formula  space group  functional  remark  formation energy [eV per atom]
RuCo3Ni2  Amm2  r2SCAN meta-GGA  doubtful  0.09
Sn5STe4  R-3m  r2SCAN meta-GGA  doubtful: it includes the strain energy of another functional's geometry  -0.27
BaIn6Pb2  P4/mmm  r2SCAN meta-GGA  -  -0.18
Sn2P3O10  Cm  vdW-DF-C09  doubtful: it includes the strain energy of another functional's geometry  -1.89
MnHgI2  C2/m  GGA-PBEsol  -  -0.33
Sn3Si3N8  Pm  GGA-PBEsol  doubtful: two programs disagree under PBEsol  -0.42
TaCoPtAl  F-43m  RPA@PBEsol  doubtful: it includes the strain energy of another functional's geometry  -0.47
Zr3Ga3Al2  Pmmm  r2SCAN meta-GGA  -  -0.55